Simulation summary

Cl-terminated Si(001)-2×1 (except at the reaction site), reaction NH3(g) → NH2* + H* (dissociative adsorption) at the two atoms of one dimer (bare Si and bare Si), calculated in a cell of 2.36 square nanometers by HSE06-D3(BJ)//r2SCAN+rVV10 (remark: not checked against measurements) → binding energy of the reactant to the surface (negative if bound) -2.00 eV, reaction energy ΔE (separated reactants → product) -2.55 eV
hydroxylated α-cristobalite SiO$_2$(101) with 4.9 single silanols per nm², reaction O-Sn(NMe2)3* + H2O → O-Sn(NMe2)2(OH)* + HNMe2 (co-reactant's ligand exchange; following O-H* + Sn(NMe2)4 → O-Sn(NMe2)3* + HNMe2; the grafted Sn is bonded to one O of the surface), cell cross-section 1.63 nm² parallel to the surface by RPBE//r2SCAN+rVV10 (remark: not checked against measurements) → E$_{ads}$ of the unreacted molecule (negative = bound) -0.34 eV, reaction energy after desorption of the gaseous product, relative to the separated reactants -0.46 eV, energy of reaction from isolated reactants to isolated products, at the best site identified -0.59 eV, reaction energy from separated reactants to adsorbed products, before desorption -0.21 eV, E$_{des}$ of the gaseous product -0.25 eV